Simulation summary

Calculations on a (100) slab of Cd5S4Te in I-4m2 (film 6.3 angstroms in thickness) with HSE06 yield a ⟨d_NN⟩ of 2.525 Å, a height difference between the highest and lowest nuclei in the film of 5.029 Å and a closest atom–atom distance of 2.474 Å.
Calculations on a (110) slab of Zn2AgPd in Fm-3m (film 6.5 angstroms in thickness) with r2SCAN yield a ⟨d_NN⟩ of 2.625 Å, a height difference between the highest and lowest nuclei in the film of 4.465 Å and a closest atom–atom distance of 2.561 Å.
Calculations on a sheet of SnPt3S8 in P2/m (3 layers) with HSE06+D3 yield a ⟨d_NN⟩ of 2.384 Å, a height difference Δz between the highest and lowest atoms of 14.01 Å and an average interlayer distance d of 5.586 Å.
Calculations on a (10-10) slab of Ga2ZnY3 in P-3m1 (film 8.6 angstroms in thickness) with r2SCAN yield a ⟨d_NN⟩ of 2.949 Å, a height difference between the highest and lowest nuclei in the film of 7.031 Å and a closest atom–atom distance of 2.897 Å.
Calculations on a (100) slab of GaCo3 in I4/mmm (film 5.4 angstroms in thickness) with r2SCAN yield a ⟨d_NN⟩ of 2.476 Å, a height difference between the highest and lowest nuclei in the film of 3.957 Å and a closest atom–atom distance of 2.461 Å.
With HSE06, we obtain for a (001) slab of Sr2SbBr in I41/amd (film 10.0 angstroms in thickness) a ⟨d_NN⟩ of 3.266 Å, a height difference between the highest and lowest nuclei in the film of 7.236 Å and a closest atom–atom distance of 3.215 Å.
Calculations on a (001) slab of cryolite-type sodium hexafluoroscandate (film 12.2 angstroms in thickness) with HSE06 yield a ⟨d_NN⟩ of 2.080 Å, a height difference between the highest and lowest nuclei in the film of 11.96 Å and a closest atom–atom distance of 1.970 Å.
Calculations on a (100) slab of Zn2MoHf2 in Cmmm (film 7.3 angstroms in thickness) with r2SCAN yield a ⟨d_NN⟩ of 2.609 Å, a height difference between the highest and lowest nuclei in the film of 5.829 Å and a closest atom–atom distance of 2.433 Å.
With r2SCAN, we obtain for a (110) slab of CrWNb2C2 in P4mm (film 6.7 angstroms in thickness) a ⟨d_NN⟩ of 2.062 Å, a height difference between the highest and lowest nuclei in the film of 4.742 Å and a closest atom–atom distance of 1.923 Å.
Calculations on a (001) slab of VTi3 in Cmcm (film 8.5 angstroms in thickness) with r2SCAN yield a ⟨d_NN⟩ of 2.542 Å, a height difference between the highest and lowest nuclei in the film of 6.262 Å and a closest atom–atom distance of 2.512 Å.
With r2SCAN, we obtain for a (100) slab of Ru5Nb in Cmmm (film 3.8 angstroms in thickness) a ⟨d_NN⟩ of 2.485 Å, a height difference between the highest and lowest nuclei in the film of 2.501 Å and a closest atom–atom distance of 2.464 Å.
With r2SCAN, we obtain for a (010) slab of ZnMg2Si in Amm2 (film 7.8 angstroms in thickness) a ⟨d_NN⟩ of 2.549 Å, a height difference between the highest and lowest nuclei in the film of 6.149 Å and a closest atom–atom distance of 2.390 Å.
With r2SCAN, we obtain for a (100) slab of Ir2TiCaGe in I-4m2 (film 8.1 angstroms in thickness) a ⟨d_NN⟩ of 2.566 Å, a height difference between the highest and lowest nuclei in the film of 6.030 Å and a closest atom–atom distance of 2.412 Å.
With PBEsol, we obtain for the (100) surface of Sc4Bi2O in I4/mmm (10.7 Å film) a ⟨d_NN⟩ of 2.474 Å, a height difference between the highest and lowest nuclei in the film of 8.714 Å and a closest atom–atom distance of 2.100 Å.
Calculations on the (101) surface of WPt5Cu4 in P4/mmm (10.9 Å film) with r2SCAN yield a ⟨d_NN⟩ of 2.538 Å, a height difference between the highest and lowest nuclei in the film of 10.81 Å and a closest atom–atom distance of 2.386 Å.
With r2SCAN, we obtain for a (100) slab of titanium(II) sulfide (TiS) in I41md (film 11.2 angstroms in thickness) a ⟨d_NN⟩ of 2.424 Å, a height difference between the highest and lowest nuclei in the film of 9.934 Å and a closest atom–atom distance of 2.305 Å.